Calculated properties

formula & functional & remark & minimum thermal conductivity at room temperature (Cahill-Pohl model) [W m-1 K-1] & high-temperature amorphous limit of thermal conductivity (Cahill–Pohl) [W m-1 K-1] & vL [km s⁻¹] & shear-wave velocity VS [km s⁻¹] \\
\hline
non-crystalline Si0.38H0.29C0.21N0.12 (ρ = 2.510 g/cm³) & r2SCAN+rVV10 & a learned potential made the glass & 1.6 & 2.4 & 9.19 & 5.56 \\
non-crystalline SiO2-B2O3-Al2O3 (23.8 mol% B2O3 and 8.6 mol% Al2O3, balance SiO2) & r2SCAN+rVV10 & a learned potential made the glass; the cells have voids & 1.0 & 1.2 & 5.50 & 3.26 \\